At the DFT-PBEsol level, Sc3Ge (Pm-3m) shows a volume of 19.7 Å³ per atom.